DFT results

crystal, space group, case, method, calculated energy band gap [eV]
tetragonal Rh₃IrAl₄, "P4/mmm, #123", -, HSE, 0.00
rhombohedral In₂Cu₃, "R-3m, #166", -, HSE, 0.00
monoclinic C₂H₆Mg, "P2₁/c, #14", -, HSE06+D3(BJ), 3.58
BaSrCa4P2Bi2, P4mm, P4mm order with 0% unlike pairs, GGA-PBEsol, 0.94
monoclinic PdCrSe₄, "P2/m, #10", antiferromagnetic order between adjacent (001) planes, HSE, 0.00
trigonal Al₃B₅P₅As₃, "P3m1, #156", -, N12-SX, 0.40
Y3MnO, P4/mbm, -, HSE, 0.00
Sn2Pt3S5Se5, P3m1, -, HSE06+D3(BJ), 0.78
4H-germanium, -, +2% strain applied along the [0001] axis, HSEsol, 0.48
CdPbMg2O4, Pmm2, -, vdW-DF-cx, 1.20
monoclinic Sc₅Co, "C2/m, #12", "biaxial ε_∥ = -1%, (001) plane", r²SCAN, 0.00
ScIrCo2, P4/mmm, -, HSE, 0.00
rutile molybdenum(IV) oxide, -, "biaxial ε_∥ = +1.5%, (110) plane", LDA, 0.00
monoclinic KLiPb₂S₃, "Cm, #8", -, HSE, 2.18
tetragonal NbCo₄Al₃, "I4/mmm, #139", "biaxial ε_∥ = -2%, (001) plane", r²SCAN, 0.00
rhombohedral ZrSn₂S₃Se₃, "R3, #146", -, PBE0, 1.79